[DFT-r2SCAN] amorphous multicomponent oxide with In, Ga and Zn cations in a mole ratio of 3:1:2, O atom (of a hydroxyl; neighbours Zn at 2.05 Å (which has 4 O), In at 2.39 Å (4 O), In at 2.64 Å (6 O); H at 0.977 Å; 0.98 Å from the defect) at interstitial H (charge -1; as a hydroxyl; nearest metals Zn at 2.3 Å, Zn at 2.5 Å, In at 2.6 Å, In at 2.6 Å and In at 2.9 Å) (remark: not checked against measurements; a learned potential made the glass; it may ionize in a larger cell; metals trap two of the electrons, and in HSE06 such forms are almost never as stable as charge +1; without the cell's charged background, about 0.2 eV higher per unit of positive charge; with the core hole its sign may differ): initial-state O 1s core-level shift (CLS) from the mean O binding energy in the defect-free film = 0.41 eV, defect-induced initial-state shift in the O 1s binding energy of the same atom = 1.12 eV
[harmonic transition-state theory on r²SCAN+rVV10//rev-vdW-DF2] cleavage of bromine from surface-bound NbBr5, with NbBr4 and Br both staying adsorbed, on NbSi2(10-12) terminated by silicon (remark: the same calculation in rev-vdW-DF2 missed its lab check on barriers; it probably has a faster way to split): log10 of the forward rate constant in s⁻¹ at 200 °C = 11.5, log10 of the forward rate constant in s⁻¹ at 300 °C = 11.7, log10 of the forward rate constant in s⁻¹ at 400 °C = 11.9, log10 of the reverse rate constant in s⁻¹ at 300 °C, per site at unit coverages = 1.6, common logarithm of the reaction probability per molecule striking the surface from the gas at 300 °C = 0.0
[DFT-r2SCAN] model 2 of the SiO2/Si(001) interface, Si dangling bond (backed by three Si, a centre of the Pb family) near the interface, 1.2 Å into the Si from interface 2, total charge 0, reaction: Si-H + H2O → Si-OH + H2 (remark: one path at one site in one model; a route with other bond changes is lower; not checked against measurements): forward reaction barrier = 1.81 eV, back-reaction barrier, E_b,rev = 2.14 eV
[DFT-PBEsol] Σ3 (441)/(225) [1-10] asymmetric tilt GB in bcc Ta (remark: the same calculation in r2SCAN missed its lab check; a lower structure may exist; may depend on the cell's size): grain boundary formation energy = 1.280 J/m2
[r²SCAN+rVV10] bare W(110), H2 adsorbed on a full inhibitor layer of acetic acid (bound by AcOH → C2H3O2* + ½ H2; 7.4 per nm²), 1.48 nm² cell (remark: this method missed its lab check on layers' densities and losses): molecular adsorption energy (negative if bound) = -0.04 eV
[ωB97M-V/C-PCM//B3LYP-D4] Si-N acid hydrolysis step in wet etching of H-rich nitride or polysilazane by aqueous H3O⁺ (cluster model SiH(NH2)2-NHSiH3), 3 additional explicit water molecules, 1 M etchant, associative mechanism (remark: this method missed its lab check): ΔG of the reactant complex vs. separated reactants (25 °C) = -15.8 kJ/mol, relative Gibbs energy of TS1 (Si-O formation, 25 °C, separated reactants taken as zero) = -4.6 kJ/mol, Gibbs free energy at 25 °C of adduct intermediate Int1 referenced to the infinitely separated reactants = -28.2 kJ/mol, relative free energy at 25 °C of the adduct formed as the second intermediate, with the sum of the isolated reactants set to zero = 2.6 kJ/mol, ΔG(INT3, adduct) vs. separated reactants at 25 °C = -73.5 kJ/mol, ΔG(TS4) vs. separated reactants (Si-O formation, 25 °C) = -32.1 kJ/mol
[DFT-r2SCAN] hexagonal gallium(III) nitride, vacancy on the nitrogen sublattice, total magnetization (μB): 0 for q = +1, 1 for q = 0 (remark: one charge would lose its carrier to a band; from an extrapolated curve; such barriers missed their lab check, and real ones can be far lower): nonradiative electron capture barrier in the Marcus approximation, charge state +1 before capture = 0.21 eV, Marcus barrier for hole capture in charge state 0 = 1.11 eV
[ωB97X-D3(BJ)] gaseous FeS2⁻, sextet, anion of: iron disulfide: harmonic frequency 1 of 4 (lowest to highest) = 27 cm⁻¹, harmonic frequency 2 of 4 (lowest to highest) = 29 cm⁻¹, harmonic frequency 3 of 4 (lowest to highest) = 427 cm⁻¹, harmonic frequency 4 of 4 (lowest to highest) = 577 cm⁻¹
[PBEsol ΔSCF on r²SCAN+rVV10 geometries] bare a-InGaZnO4 surface, C atom (bonded to H, 2 C and Zr; one of 5 alike) of intact adsorbed ZrCp(NMe2)3, at a coverage of 0.86/nm² (remark: its lab check passed, but had no case like this; one small patch, and a learned potential made the glass; at best metastable, as a reacted form is lower): C 1s XPS binding energy referred to the vacuum level of the surface before adsorption and calibrated to a single measured peak = 290.73 eV
[LAK on r²SCAN geometries] amorphous ternary oxide containing gallium and zinc in a mole ratio of 5 to 1, H atom (no metal; nearest O at 2.62 and 2.70 Å; H at 0.746 Å) at an O vacancy holding two H (charge +1; as H2; the missing O was bonded to 3 Ga; nearest metals Ga at 1.7 Å, Ga at 2.6 Å, Ga at 2.8 Å, Ga at 2.9 Å and Ga at 3.4 Å) (remark: a learned potential made the glass; this form is never the stable one in HSE06): N_s↑ − N_s↓ in the atom's PAW sphere = 0.004 electrons
[DD-PBE0 on HSE06 geometries] wurtzite zinc(II) oxide, vacancy-copper pair (V_O–Cu_Zn), charge +2, spin 1/2, about Cs symmetry, nucleus: Zn with 4 O at 1.96 to 2.02 Å, 3.09 Å from the atom with the most spin, mean of 2 alike (remark: the isotropic part lacks core polarization): isotropic part of the zinc-67 hyperfine coupling = -1.94 MHz, axial component (A∥ − A_iso)/2 of the ⁶⁷Zn hyperfine tensor = -0.24 MHz
[ωB97M-V//ωB97X-D3(BJ)] gaseous SiH2Et, name: ethyldihydridosilicon: Si 3p character of the excess-electron orbital in the relaxed anion = 71 %, Si 3s character of the excess-electron orbital in the relaxed anion = 17 %, H 1s character of the excess-electron orbital in the relaxed anion = 5 %, RMS orbital radius of the additional electron in the relaxed negative ion = 1.9 Å
[r²SCAN+rVV10] titanium adatom defect on an unsupported buckled honeycomb arsenic monolayer: q at E_F = E_VBM + E_g/2 = 0.00 e
[B2GP-PLYP-D3(BJ)//ωB97X-D3(BJ)] the gas-phase dissociative ionization e⁻ + (CH2SiH3)2 → SiH3CH2CH2 + SiH3⁺ + 2 e⁻, parent molecule: 1,4-disilabutane (remark: not checked against measurements): thermochemical onset at 0 K = 11.45 eV
[rev-vdW-DF2//r²SCAN+rVV10] adsorbate-free α-Al2O3(0001), reaction Al* + CH3COOH(g) → Al(CH3COO)* + H* (on O) at a top Al atom (originally bonded to 3 O), lateral cell area of 1.37 nm² (remark: not checked against measurements): ligand uptake energy (negative = exothermic) = -2.18 eV
[a collision-limit estimate on CCSD(T)//PBE0-D3(BJ)] the gas-phase reaction BBr3(SMe2) → BBr3 + Me2S (remark: not checked against measurements): log10(k∞,max/s⁻¹) at 200 °C = 9.4, log10(k∞,max/s⁻¹) at 300 °C = 11.0, log10(k∞,max/s⁻¹) at 400 °C = 12.1
[r²SCAN-D4//ωB97X-D3(BJ)] gas-phase oxidative-addition pathway from Co(CO)3 + CH3CH2I to Co(C2H5)I(CO)3 (remark: the same calculation in ωB97M-V missed its lab check on activation energies; backside and radical paths weren't searched): ΔH‡(298 K) relative to separated reactants on the doublet surface = 14.8 kJ/mol
[DFT-HSE06] Mo_Te point defect in suspended monolayer 2H-MoTe2 (remark: such values missed their lab check): transition level ε(-1/0) measured from the VBM = 1.00 eV, transition level ε(-1/0) measured down from the CBM = 0.57 eV, (0/-1) charge transition level relative to the vacuum level = -4.22 eV
[rev-vdW-DF2] surface-bound Al(N(CH3)3) on NiAl (110), Al/Ni-terminated: net charge of the adsorbed species by Bader analysis = 0.90 e, ΔΦ upon adsorption (1 adsorbate per 0.94 nm²) = -2.32 eV, upper end of the adsorbate's harmonic vibrational spectrum = 3038 cm⁻¹
[LAK] LuPtAs (space group P6_3/mmc, #194), r2SCAN-optimized geometry: v_F (Fermi-surface average) = 6.91 ×10⁵ m/s
[DFT-r2SCAN] Be interstitial in a-Ta2N, geometry-optimized from the largest cavities, site average (remark: not checked against measurements; a learned potential made the glass; the glass settled further at some sites): solution energy relative to bulk Be = -0.22 eV
[optB88-vdW//r²SCAN+rVV10] amorphous WO3 with 4.1 × 10¹⁴ OH/cm² (model of W native oxide), reaction [C4H12NSi]H* + HfCl4 → [C4H12NSi]HfCl3* + HCl at a full inhibitor layer of bis(dimethylamino)dimethylsilane (bound by SiMe2(NMe2)2 + 2 H* → SiC4H13N* + C2H7N; 2.0 per nm²), lateral cell area: 1.46 nm² (remark: not checked against measurements; a product has no bond to the surface, and might desorb; one patch of a glass that a learned potential made; other bonds change too; the reference layer relaxed to a lower form): ΔE_r for non-interacting reactants going to non-interacting products = 0.32 eV
[rev-vdW-DF2] adsorbed SiCl2 on Mo(110) (remark: this method missed its lab check on binding energies): Gibbs adsorption energy within the harmonic approximation at 200 °C and 10 Pa = -1.77 eV, Gibbs adsorption energy within the harmonic approximation at 300 °C and 10 Pa = -1.52 eV, Gibbs adsorption energy within the harmonic approximation at 400 °C and 10 Pa = -1.26 eV
[PBE0-D3(BJ)] gaseous AlHMe2: Al-H bond length (central atom to ligand) = 1.593 Å, Al-C bond length (central atom to ligand) = 1.953 Å, intrinsic atomic orbital partial charge on the central aluminum = 1.03 e, net atomic charge of the central aluminum atom by Bader partitioning = 2.27 e
[rev-vdW-DF2//r²SCAN+rVV10] bare ruthenium(0001), reaction Hf(OtBu)4 → C16H35HfO4* + H* (by C-H scission; Hf(OtBu)4 = tetrakis(tert-butoxo)hafnium) at a full inhibitor layer of 3-hexyne (bound by hexyne → C6H9* + ½ H2; 3.2 per nm²), lateral cell area: 1.57 nm² (remark: not checked against measurements; the inhibitors move aside, over an unknown barrier): reaction energy with the products still adsorbed, referenced to the separated reactants = 0.93 eV
[DFT-r2SCAN] α-quartz silicon dioxide, sodium-germanium pair (Na_i–Ge_Si), defect charge of +1 (remark: such values missed their lab check): initial-state O 1s core-level binding energy shift relative to the pristine crystal for an atom 3.3 Å from the defect center = 1.10 eV, Si 2p binding energy shift from the defect-free crystal in the initial-state approximation, for one atom 3.4 Å from the defect centre (lower value of 2 site types at this distance) = 1.03 eV, initial-state Si 2p core-level binding energy shift relative to the pristine crystal for an atom 3.4 Å from the defect center (higher value of 2 inequivalent site types at that distance) = 1.09 eV, initial-state O 1s core-level binding energy shift relative to the pristine crystal for an atom 3.4 Å from the defect center = 1.24 eV, initial-state Si 2p core-level binding energy shift relative to the pristine crystal for an atom 3.9 Å from the defect center = 0.66 eV, initial-state O 1s core-level binding energy shift relative to the pristine crystal for an atom 4.0 Å from the defect center = 1.17 eV
[transition-state theory on r²SCAN+rVV10] a-SiC:H with 42 at.% H (modeled as Si40C44H60), reaction Si-C + HF → Si-F + H-C of one molecule with one Si-C bond, at one 1.91 Å bond picked for a low product, with the attacked Si bonded to 1 H and 3 C, and the leaving C to 1 H and 3 Si at angles of 101°, 103° and 131° to the bond (remark: not checked against measurements; the glass is a bond-switching model; no tunnelling or back reaction): log10 of the pre-exponential factor in s⁻¹ at 900 °C, including the zero-point contribution = 13.0
[optB88-vdW//rev-vdW-DF2] the reaction CCHCH2CHCCHCH2CO* → CCHCH2CHCCCH2CO* + H* on Ir(111) (remark: not checked against measurements): ΔE_r (each adsorbed species calculated separately) = -0.03 eV
[rev-vdW-DF2//r²SCAN+rVV10] bare TiSi2(001) in the C54 phase, reaction RuCpEt(CO)2 → C9H9O2Ru* + H* (by C-H scission; RuCpEt(CO)2 = dicarbonyl(cyclopentadienyl)(ethyl)ruthenium), lateral cell area: 1.57 nm² (remark: r2SCAN+rVV10 missed its lab check on barriers; includes a rearrangement of the surface; the adsorbed molecule has a nearly broken bond; the slab has a lower form): barrier height measured from the adsorbed state = 0.71 eV
[optB88-vdW//rev-vdW-DF2] adsorbed layer of H atoms on Al/Ru-terminated RuAl(110), simulation cell of 1.01 nm² in the surface plane (remark: not checked against measurements): E_form per adsorbate (mean, 15.8 nm⁻², H2(g) reference) = -0.49 eV, E_form per adsorbate (mean, 17.8 nm⁻², H2(g) reference) = -0.45 eV, E_form per adsorbate (mean, 21.7 nm⁻², H2(g) reference) = -0.40 eV, E_form per adsorbate (mean, 23.7 nm⁻², H2(g) reference) = -0.37 eV
[ωB97M-V with measured sublimation enthalpies and rev-vdW-DF2's formation energy of the solid] reaction 3 MoH2Cp2(g) + 4/3 SiH3Cl(g) → Mo3Si(s) + 1/3 SiCl4(g) + 6 CpH(g) + 2 H2(g) (remark: this method missed its lab check): change in enthalpy on reaction, ΔH, at 298 K = -2.61 eV
[RPBE on r²SCAN geometries] WN (space group Pm-3m), Ag on W's site, rich limits set by the pure elements or spontaneous vacancies, ignoring other compounds (remark: not checked against measurements): dissolution energy of Ag from bulk Ag (W-rich) = 4.47 eV, dissolution energy of Ag from bulk Ag (N-rich) = 4.00 eV